Calculated properties

## Mo$_2$C (Pbcn), V_C–H complex, nearest neighbors of H: 6 Mo
r²SCAN+rVV10 on rescaled r²SCAN geometries results
remark: not checked against measurements
binding energy of interstitial H to the vacancy (positive if they attract, without zero-point energy): 0.65 eV
binding energy of interstitial H to the vacancy (positive if they attract, with zero-point energy from r2SCAN): 0.63 eV

## Nb$_2$N (P$\bar{3}$1m), V_N–H complex, lowest in energy of the symmetry-distinct N sites, H–Nb coordination number 6
r²SCAN+rVV10 on rescaled r²SCAN geometries results
remark: not checked against measurements
binding energy of interstitial H to the vacancy (positive if they attract, without zero-point energy): 0.61 eV
binding energy of interstitial H to the vacancy (positive if they attract, with zero-point energy from r2SCAN): 0.60 eV

## Mo3Si (Pm-3n), H trapped at a vacancy of Si, H next to 3 Mo
RPBE on rescaled r²SCAN geometries results
remark: not checked against measurements
binding energy of interstitial H to the vacancy (positive if they attract, without zero-point energy): 1.28 eV
binding energy of interstitial H to the vacancy (positive if they attract, with zero-point energy from r2SCAN): 1.39 eV

## TiSi$_2$ (Cmcm), V_Si–H complex, minimum-energy Si position, H coordination: 3 Ti + 3 Si
r²SCAN+rVV10 on rescaled r²SCAN geometries results
remark: not checked against measurements
binding energy of interstitial H to the vacancy (positive if they attract, without zero-point energy): 1.05 eV
binding energy of interstitial H to the vacancy (positive if they attract, with zero-point energy from r2SCAN): 1.10 eV